First-principles data

r2SCAN+rVV10 predicts that C₂₁H₁₅FO₂S (space group P2₁, No. 4) has a mean Bader basin volume (C) of 10.5 Å³, a mean Bader basin volume (H) of 6.3 Å³, a mean Bader basin volume (O) of 16.7 Å³, a mean Bader basin volume (S) of 16.8 Å³ and a mean Bader basin volume (F) of 16.5 Å³.